HISS predicts that Ca₂SnO₄ (No. 55) (remark: without LO-TO splitting) has a highest-frequency Γ mode without LO–TO splitting of 666 cm^-1.